When a gallium-on-arsenic antisite defect next to a zinc substitutional on gallium (GaAs–ZnGa) in zinc-blende GaAs (global-minimum configuration found for each charge state) is calculated with HSE06 (remark: the spin is unsure; a charge isn't stable at this strain), the (+1/0) transition level above the valence band maximum under -2% biaxial (001) in-plane strain, for the lowest-energy orientation is -0.065 eV and the (+1/0) transition level above the valence band maximum under +2% biaxial (001) in-plane strain, for the lowest-energy orientation is -0.049 eV.
When a substitutional sulfur atom next to a substitutional tin atom (SGe–SnGe) in diamond-cubic Ge (global-minimum configuration found for each charge state) is calculated with HSE06 (remark: it may have changed its form), the (+1/0) transition level above the valence band maximum under -2% biaxial (001) in-plane strain, for the lowest-energy orientation is 0.268 eV.